Simulation summary

α-cristobalite SiO2(101) surface with 4.9 single silanol groups per nm², band of the O-H stretch of OH bonded to Hf and Zn (one mode per cell) at the reacting site after the step Hf-O-H* + ZnEt2 → Hf-O-ZnEt* + C2H6 (earlier: HfCl4 binds at O-H and loses Cl as HCl, then H2O replaces the grafted group's Cl with OH, releasing HCl (three times)), in-plane cell area of 1.6 nm² by PBEsol (remark: another conformer than in r2SCAN+rVV10; the product may have lower forms) -> mean bond length ⟨r⟩ of the stretching bonds 0.968 Å